polar orthorhombic (Pca21) HfO2 with Sr on 3.12% of the cation sites, compensating vacancies on 1.56% of the O sites and uncompensated vacancies on 3.12% of the O sites, stress-free, one quasi-random Hf31SrO61 cell; HSE06 (remark: not checked against measurements); theoretical bandgap (counting any defect levels): 2.4 eV
amorphous Ga-Zn-O with Ga:Zn = 1:1, Ga atom (bonded to 5 O; 3.70 Å from the defect) at interstitial H (charge +1; as a hydroxyl; nearest metals Zn at 2.3 Å, Zn at 2.4 Å, Zn at 2.4 Å, Zn at 2.6 Å and Ga at 3.6 Å); r2SCAN (remark: such values missed their lab check; a learned potential made the glass); C_Q (e²qQ/h) of ⁷¹Ga: 12.2 MHz; asymmetry η$_Q$ of the quadrupole coupling tensor: 0.27
hydroxylated bixbyite In2O3(111), with 3.4 bridging OH per nm², N atom (in C12H33HfN4; bonded to 2 C and Hf; N-C 1.45 to 1.46 Å, N-Hf 2.07 Å; one of 2 alike) of reacted Hf(NEtMe)4 (turned into C12H33HfN4 (with H from the slab, on O)), coverage 0.56 per nm²; r2SCAN ΔSCF on r2SCAN+rVV10 geometries (remark: not checked against measurements; other products may be lower); binding-energy offset of the N 1s photoemission line from that of N bonded to one Hf and 2 C in Hf(NMeEt)4 gas: -0.53 eV; initial-state N 1s binding energy shift with respect to N bound to 2 C and Hf in gaseous TEMAH: 0.23 eV; screening part of the N 1s CLS (ref. N bonded to 2 C and Hf in TEMAH gas): -0.76 eV
α-Al$_2$O$_3$ (space group R$\bar{3}$c, No. 167), Mg$_{\mathrm{Al}}$–Mg$_{\mathrm{Al}}$ pair, charge +1, spin 3/2, about C1 symmetry, nucleus: O with 4 Al at 1.87 to 2.03 Å, 3.84 Å from the atom with the most spin; HSE06 (remark: the ground state is unsure); net p-electron spin within the atom's projector augmented-wave sphere: 0.071 electrons
adsorbate-free Si$_{0.25}$Ge$_{0.75}$(001)-2×1, band of the bend of SiH bonded to two Ge and Si (2 modes per cell) at the reacting site after the step SiH2Cl2(g) → SiHCl2* + H* (at the two atoms of one dimer (bare Si and bare Si)), 2.5 nm² cell; rev-vdW-DF2 (remark: not checked against measurements; the product may have lower forms); I$_{IR}$ per cell (E ⊥ surface): 0.7 km/mol
β-Si$_3$N$_4$(0001) (NH$_2$: 6.0/nm², NH: 6.0/nm²), reaction N-H* + AlBr3 → N-AlBr2* + HBr (first ligand exchange), 1.50 nm² cell; r2SCAN+rVV10; pre-reaction HOMO level of the slab relative to E$_{vac}$: -4.24 eV; slab ε$_{LUMO}$ referenced to the vacuum level (before reaction): -0.54 eV; highest occupied level of the slab relative to the vacuum level after the reaction and removal of any gaseous product: -5.59 eV; slab LUMO energy relative to vacuum after the reaction step (any gaseous product removed): -1.42 eV
antiferrodistortive O$_3$SrTi, Ru$_{\mathrm{Ti}}$ defect, net spin 3 μB at charge +1 and 2 μB at charge 0; HISS (remark: depends on the cell's size; may include a distortion of the host itself; from an extrapolated curve; such barriers missed their lab check, and real ones can be far lower); classical electron capture barrier at charge +1 from the configuration coordinate diagram: 0.21 eV
GaSb, Al$_{\mathrm{i}}$ defect, charge +1, no free-carrier scattering, 1e20 defects/cm³; PBEsol (partly with r2SCAN force constants) + T-matrix and Boltzmann transport (remark: the same calculation in r2SCAN missed its lab check on dopants that give free carriers; the defect's scattering is probably a little low; from a small supercell, whose images affect the defect strongly; the host's gap nearly or wholly closes in this functional); average rate of phonon scattering by defects at 0.5 THz from bond-stiffness changes alone: 0.071 ns⁻¹; average rate of phonon scattering by defects at 1 THz from bond-stiffness changes alone: 2.7 ns⁻¹; average rate of phonon scattering by defects at 1.5 THz from bond-stiffness changes alone: 38 ns⁻¹; average rate of phonon scattering by defects at 2 THz from bond-stiffness changes alone: 56 ns⁻¹; average rate of phonon scattering by defects at 3 THz from bond-stiffness changes alone: 60 ns⁻¹